Compound  Space group  Case  Theory  Unrelaxed defect formation energy [eV]  Total moment difference (final − initial) [μB]
ZrMoGe  Pnma, orthorhombic  neutral vacant molybdenum site, Mo-rich  r2SCAN  1.93  0.0